Q: What does DFT (r2SCAN) give for Bi₇WSi₈O₂₈ (space group P1)?
A: The E_form is -2.23 eV/atom.

Task: estimate the r²SCAN+rVV10 result for CaGdMg₂(100) (space group Fm3̄m).
Answer: specific surface energy 0.97 J/m2

Task: estimate the DFT (r2SCAN) result for ZrTi₂S(021) (space group Cmcm).
Answer: specific surface energy 1.83 J/m2

Task: estimate the hybrid DFT (HSE06) result for BaZnO₂ (space group P3₁21).
Answer: calculated bandgap 3.94 eV

Task: estimate the DFT (r2SCAN) result for selenium in an interstitial position in Nb₂V₂C₃ (space group C2/m).
Answer: interstitial selenium binding energy -3.04 eV, ΔV on adding one Se atom 19.5 Å^3 and net cell magnetic moment change ΔM for one added Se atom 0.00 μB

Task: estimate the r²SCAN0 result for Sc8OsSi7O28 (space group Cm).
Answer: magnetic moment 0.00 μB/atom

Q: What does DFT (r2SCAN) give for Hf₁₁N₁₂(001) (space group P1̄) (remark: on (001), O next to Hf, H to Hf and N)?
A: The dissociation barrier of adsorbed H₂O (r2SCAN) is 0.12 eV and the ETS for H₂O dissociation in r2SCAN is -0.595 eV.

Q: What does DFT (r2SCAN) give for Sm₃Hg₅In(101̄0) (space group P6₃/mcm)?
A: The non-dissociative H₂ adsorption energy with the r2SCAN functional is -0.22 eV.

Q: What does an optimally tuned hybrid with spin-orbit coupling give for Ag₂ZnSiTe₄ (space group I4̄)?
A: The calculated bandgap is 1.61 eV.

Task: estimate the DFT (r2SCAN) result for Lu₃Pt₄(43̄1̄1) (space group R3̄).
Answer: specific surface energy 1.39 J/m2

Task: estimate the DFT (r2SCAN) result for Sc₃Cu₂Ga(112̄0) (space group P3̄m1).
Answer: non-dissociative H₂O adsorption energy with the r2SCAN functional -1.15 eV

Task: estimate the DFT (r2SCAN) result for PrGd₇Ga₈O₂₄ (space group Cm).
Answer: shear modulus 90 GPa and Young modulus 234 GPa

Task: estimate the r²SCANh result for Zn₁₆ZrGe₈Si₇N₃₂ (space group P1).
Answer: magnetic moment 0.00 μB/atom

Q: What does DFT (r2SCAN) give for LaInS₃ (space group Pnma)?
A: The compression modulus is 78 GPa.

Q: What does HSE06+D3 give for BaAg₂GeS₄ (space group I4̄2m)?
A: The E_form is -0.94 eV/atom.

Q: What does DFT (r2SCAN) give for Mo₁₆FeNi₃₁ (space group Fmm2)?
A: The mass per unit volume is 9.79 g/cm^3, the energy relative to competing phases is 24 meV per atom, the cohesive energy Ec is 5.01 eV/atom and the electronic density of states at the Fermi level N(EF) is 0.68 per eV per atom.